{"formula": "HfNbSn2S8", "case": "isolated sheet", "xc": "DFT-r2SCAN", "unit-cell edge length a [Å]": 3.591, "lattice parameter b [Å]": 12.70, "thickness d from the bottommost to the topmost atom [Å]": 3.045}
{"formula": "ordered Mg0.5Cd0.5Se", "sg": "Pmc2_1", "xc": "DFT-PBEsol", "unit-cell edge length a [Å]": 4.268, "lattice parameter b [Å]": 7.349, "c lattice constant [Å]": 6.918}